Simulation summary

compound; symmetry; system; method; formation energy per atom [eV per atom]
Lu₂NbO₆H; P1̄; no spin; r²SCAN; -3.2